{"compound": "monoclinic NbSb2(20-1) contact to tetragonal CaMoO4(001)", "method": "r²SCAN+rVV10 with HSE06 band edges", "remark": "this method failed a lab check: a barrier's change between two metals on one substrate", "n-type Schottky barrier [eV]": 0.695, "p-type Schottky barrier [eV]": 4.12}
{"compound": "cubic RuAl(100) contact to tetragonal AgGaS2(101)", "method": "r²SCAN+rVV10 with HSE06 band edges", "remark": "this method failed a lab check: a barrier's change between two metals on one substrate", "n-type Schottky barrier [eV]": 1.10, "p-type Schottky barrier [eV]": 1.17}
{"compound": "Y3HgTe2", "space_group": "Immm", "method": "r²SCAN+rVV10", "average volume per atom [A^3/atom]": 28.7}
{"compound": "I4/mcm Ir3Si(101) on R-3c IrF3(01-12)", "method": "r²SCAN+rVV10", "remark": "this method failed a lab check: work of separation", "work of separation W_sep [J/m2]": 1.39}